BaPbHgO2I2 in Cm
functional: r²SCAN
mean first-shell distance at the I site: 3.848 Å